Calculated properties

p(2×2) asymmetric-dimer reconstruction of clean Ge(100), surface Ge atom (bonded to 3 Ge, and to Br of the adsorbate; 0.5 Å below the adsorbate-free surface's top heavy atom) beside reacted HBr (split into Br (on Ge) and H (on Ge)), areal coverage of 0.78 per square nanometer / PBEsol ΔSCF on r²SCAN+rVV10 geometries (remark: its lab check passed, but had no case like this; a 3p hole stands in for the 3d one; other products may be lower) / core-level Ge 3d5/2 binding energy (from the vacuum level of the adsorbate-free surface, calibrated to one measured line) 34.16 eV / core-level Ge 3d5/2 binding-energy shift (relative to the substrate's own line) 0.34 eV
gallium nitride (GaN) (space group #186), interstitial F at the threading screw (c-type) dislocation, b = [0001], line direction [0001], lowest-energy core found, one defect every 10.4 Å along the line / DFT-r2SCAN / distance from F to its nearest atom (in the bulk, charge -1) 1.97 Å / Löwdin charge of F (in the bulk, charge -1) -0.44 e